DFT results

The (10-10) face of hexagonal Cu₅In (P-62m, no. 189) (7.9 Å thick film) was studied in PBEsol, where its density of states within about 0.2 eV of the Fermi energy equals 0.369 states/eV per atom.